Simulation summary

Calculations on the reaction O-H* + SiHCl3 → O-SiCl3* + H2 on amorphous Al2O3 film surface with an areal OH density of 7.2/nm² (slab cell with a surface area of 1.11 nm²) with r²SCAN+rVV10 (remark: not checked against measurements; one patch of a glass that a learned potential made; other bonds change too; the slab has a lower form) yield a ΔE_rxn (separated reactants → adsorbed products) of -1.37 eV.